With r²SCAN+D4, we obtain for a neutral P vacancy (site 1 of 2) in Al5P3Sb2 in Imm2 (50-atom cell, from the pure elements) (remark: doubtful: it includes the strain energy of another functional's geometry) an E_f of 4.2 eV.